compound  space group  method  states at the Fermi level [per eV per atom]
Pd4Cu4Au3  Immm  r2SCAN meta-GGA  0.28
Sc₃NiIr₂Al₃ intermetallic  P6̄2m  r2SCAN meta-GGA  0.58
AgAu₃ intermetallic  P6₃/mmc  r2SCAN meta-GGA  0.27
Au5AlBi  P4/mmm  r2SCAN meta-GGA  0.32
Pd₆AuSn intermetallic  C2/m  r2SCAN meta-GGA  0.58
LaZn₇Al₅ intermetallic  Imm2  r2SCAN meta-GGA  0.33
zirconium aluminum oxide (Zr₉Al₄O₃)  P6₃/mmc  r2SCAN meta-GGA  0.70
La₂CrAl₃ intermetallic  R3̄m  r2SCAN meta-GGA  0.50